With LAK on r2SCAN geometries, we obtain for an O atom (bonded to 1 In and 3 Zn; 2.99 Å from the defect) at an O vacancy holding one H (charge +1; as H on metal; the missing O was bonded to 4 Zn; nearest metals Zn at 1.9 Å, Zn at 2.0 Å, Zn at 2.1 Å, Zn at 3.1 Å and Zn at 3.1 Å) in amorphous indium zinc oxide with an atomic In:Zn ratio of 1:5 (remark: such values missed their lab check; a learned potential made the glass) a C_Q(¹⁷O) of 2.48 MHz.
With HSE06 (relaxed in HSE06), we obtain for O_i in a-In-Ga-Zn-O (In:Ga:Zn = 3:1:1) (where, in charge state 0, a peroxide bond joins an O lying 2.23 and 2.26 Å from two In atoms to an O lying 2.08 Å from In and 2.14 Å from Ga) (remark: a learned potential made the glass; not checked against measurements, and a related check on crystals missed; the RPA puts such levels lower in energy; one site in one model; includes a lasting rearrangement of the glass) a charge-state transition level (0/2−) under the CBM of 0.50 eV.
Calculations on Si-Si oxidation in the SiHF2-SiH3 silicon cluster model by H2SO5(aq) (multi-step oxidation pathway, 3 extra explicit waters, 1 mol L⁻¹ pre-associated etchant) with LC-ωPBE-D3(BJ)/SMD//B3LYP-D4 (remark: this method missed its lab check) yield a ΔG of the reactant complex vs. separated reactants (25 °C) of 25.2 kJ/mol, a free energy of the adduct intermediate relative to the isolated reactants at 25 °C of 45.4 kJ/mol, a free energy of the second transition state (Si–O bond forming, Si–Si and O–O bonds breaking, hydrogen transfer) with respect to the isolated reactants at 25 °C of 83.5 kJ/mol and a relative Gibbs energy of the post-reaction complex (25 °C, separated reactants as zero) of -524.1 kJ/mol.
With r2SCAN + T-matrix and Boltzmann transport, we obtain for the Ag_Al defect in AlN (aluminum nitride) (charge state +1, 3 unpaired electrons, free-carrier scattering neglected, directionally averaged) (remark: this method missed its lab check on dopants that give free carriers; the defect's scattering is probably a little low; leaves out scattering by the defect's spin or reorientation) a lattice thermal conductivity at 300 K for a defect concentration of 1 × 10¹⁷ cm⁻³ of 342 W m⁻¹ K⁻¹, a κph (T = 300 K, n_def = 1 × 10¹⁸ cm⁻³) of 324 W m⁻¹ K⁻¹, a lattice heat conductivity for 1 × 10¹⁹ defects per cubic centimeter at 300 K of 258 W m⁻¹ K⁻¹, a lattice thermal conductivity κL (300 K, 1e20 defects/cm³) of 121 W m⁻¹ K⁻¹ and a 300 K lattice thermal conductivity at a defect density of 1E21 cm-3 of 34.3 W m⁻¹ K⁻¹.